First-principles data

Formula, Space group, Case, Functional, Remark, Result
V2Nb2TiO6, Cmcm, "double counting: following, bands: r2scan, kelvin: 600, wavelength: 633", r2SCAN+DMFT at 600 K with no U on the anions, -, "paramagnetic band gap in the DMFT optical calculation 1.3 eV; reflectivity at 633 nm (DMFT) 36 %; absorption coefficient at a wavelength of 633 nm from dynamical mean-field theory 21.2 per μm; optical absorption edge of the insulator at α = 5 μm⁻¹ from dynamical mean-field theory 1.5 eV; α_sol (200 nm insulator film, DMFT) 64 %"
Mn2NiZnO6, R3, "double counting: following, bands: r2scan, kelvin: 600, wavelength: 633", r2SCAN+DMFT at 600 K with no U on the anions, -, paramagnetic band gap in the DMFT optical calculation 1.9 eV; reflectivity at 633 nm (DMFT) 23 %; absorption coefficient at a wavelength of 633 nm from dynamical mean-field theory 3.4 per μm; optical absorption edge of the insulator at α = 5 μm⁻¹ from dynamical mean-field theory 2.1 eV; solar absorptance αs of a 200 nm thick film (DMFT) 34 %
TiPtPdFeO6, Cccm, "double counting: following, bands: pbesol, kelvin: 600, wavelength: 633", PBEsol+DMFT at 600 K with no U on the anions, "as a metal, which may be false", paramagnetic band gap in the DMFT optical calculation 0.0 eV; reflectivity at 633 nm (DMFT) 30 %; absorption coefficient at a wavelength of 633 nm from dynamical mean-field theory 14.7 per μm; ∫σ_DMFT(ω)dω/∫σ_band(ω)dω for ħω below 0.5 eV 18 %; solar absorptivity of the planar metal surface from dynamical mean-field theory 71 %; T_vis of a 10 nm metal film from DMFT 54 %
WVO4, Cmmm, "double counting: following, bands: r2scan, kelvin: 600, wavelength: 633", r2SCAN+DMFT at 600 K with no U on the anions, "as a metal, which may be false", paramagnetic band gap in the DMFT optical calculation 0.0 eV; reflectivity at 633 nm (DMFT) 24 %; absorption coefficient at a wavelength of 633 nm from dynamical mean-field theory 9.4 per μm; ∫σ_DMFT(ω)dω/∫σ_band(ω)dω for ħω below 0.5 eV 3 %; solar absorptivity of the planar metal surface from dynamical mean-field theory 78 %; T_vis of a 10 nm metal film from DMFT 63 %